According to HSE06, on the structure from r2SCAN, of the electrons alone, at long wavelengths, Gd$_{4}$Al$_{4}$O$_{11}$ (Pm, monoclinic) has a birefringence Δn calculated with HSE06 of 0.160 and a refractive index n (HSE06) of 2.198. At the HSE06, on the structure from r2SCAN, of the electrons alone, at long wavelengths level, CdGa$_{2}$SiN$_{4}$ (R$\bar{3}$, rhombohedral) shows a birefringence Δn calculated with HSE06 of 0.041 and a refractive index n (HSE06) of 1.912. At the HSE06, on the structure from r2SCAN+rVV10, of the electrons alone, at long wavelengths level, GeS$_{2}$ (P4$_{2}$/nmc, tetragonal) shows a birefringence Δn calculated with HSE06 of 0.235 and a refractive index n (HSE06) of 2.323. When GeS2 (amorphous) is measured, the refractive index is 2.2 (at 589 nm). At the HSE06, on the structure from r2SCAN, of the electrons alone, at long wavelengths level, RbV$_{3}$Mo$_{2}$O$_{14}$ (Cm, monoclinic) shows a birefringence Δn calculated with HSE06 of 0.378 and a refractive index n (HSE06) of 1.945.